[DFT-HSE06] intermetallic Mn₃Ni₂ in Immm (remark: doubtful; without LO-TO splitting): maximum zone-center phonon frequency (no LO-TO splitting) = 240 1/cm
[DFT-HSE06] TiNbZn2 in P4/mmm, -2% uniaxial strain along [100]: lowest zone-center optical phonon frequency (negative if imaginary) = 164.0 1/cm
[DFT-HSE06] wurtzite GaN in P63mc: calculated band gap = 3.19 eV [observed: band gap 3.39 eV (2H, direct)]
[SCAN] intermetallic CaIn₂Sn₂ in P-3m1, lattice fixed to that of CaIn₂Ge₂: density of states within about 0.2 eV of the Fermi energy = 0.159 states/eV per atom